{"formula": "HgSn4PbSe6", "sg": "P2/m, No. 10", "case": "ε_biax = +2% in the (010) plane", "xc": "v2-sregTM", "DOS near EF (about ±0.4 eV) [states/eV per atom]": 0.205}